DFT results

compound  space group  case  method  remark  relaxation volume (charge -1, Fermi level at the valence band top) [Å³]  relaxation volume (charge -1, Fermi level at the conduction band bottom) [Å³]  slope of the formation energy with tensile biaxial strain in the (001) plane (charge -1, Fermi level at the valence band top) [meV/%]  slope of the formation energy with tensile strain under uniaxial stress along [100] (charge -1, Fermi level at the valence band top) [meV/%]
rutile GeO2  #136  substitutional arsenic on the germanium site (As_{Ge}), most stable configuration of each charge state  HSE06  not checked against measurements  11.0  2.5  -175  -48